Computed values

formula, space group, theory, result
C32H30N4O4, "P-1, No. 2", r²SCAN+rVV10, electron mass (at 5° from a) 8.3 m_e; electron mass (at 15° from [01−1]) 20 m_e; electron mass (at 21° from the normal to the ac plane) 42 m_e
Na6TiBr8, "R-3m, No. 166", r²SCAN+U+rVV10, formation energy -1.7 eV/atom